- Sr$_2$PtAl$_2$Ga [P-6m2]: PBEsol compression modulus 48 GPa
- Cr$_5$FeIr$_2$N$_2$ [I4/mmm]: PBEsol compression modulus 280 GPa